DFT results

* orthorhombic Y₄Rh₃Zn(010) in No. 47, Y₂RhZn-terminated, with Y₂Rh₂ beneath: r2SCAN meta-GGA work function φ 3.3 eV
* orthorhombic Mg₂GeO₄ in No. 74, F dopant on an O site, Wyck. 8h, x/a = 0, y/b = 0.01, z/c = 0.22, allowed chemical potentials that minimize the defect's E_f: r2SCAN with HSE06 band edges formation energy ΔEf with the Fermi level at the center of the bandgap -0.19 eV
* hexagonal Zr₂RuAl₃(101̄1) in No. 194, terminated by 2 Al, with Zr beneath: r2SCAN meta-GGA work function φ 4.0 eV
* tetragonal MgCuAs in No. 129, self-trapped electron polaron: r2SCAN meta-GGA (remark: no self-trapped carrier was found) self-trapping energy 0.00 eV
* cubic BAs in No. 216, interstitial Sn diffusion, zinc-blende, 2+ charge state: r2SCAN meta-GGA (remark: r2SCAN's barrier changed by +1.13 eV from the smaller supercell to the larger, so it may not be converged in the cell's size; In r2SCAN the search met a form with two or more host atoms on other elements' sites, 2.9 eV under the path's top) ΔEm for 3D migration 3.09 eV
* tetragonal GdOBr in No. 129: r2SCAN+rVV10 calculated Eg (1L) 4.45 eV
* tetragonal Hf₃Si₂ in No. 127, isolated Cr impurity: r2SCAN meta-GGA (remark: it replaces Hf) dissolution enthalpy under solute-saturated conditions 0.68 eV, ΔV -6.0 Å³ per solute atom, magnetic moment m of the solute 3.2 μB
* cuspidine-type La₄Ga₂O₉(011), O-terminated, with O and 2 Ga beneath: r2SCAN meta-GGA occupied surface-state level above the bulk VBM 0.82 eV, empty surface state depth below EC 0.86 eV, mean of the two principal surface stresses (tension positive) 0.4 N/m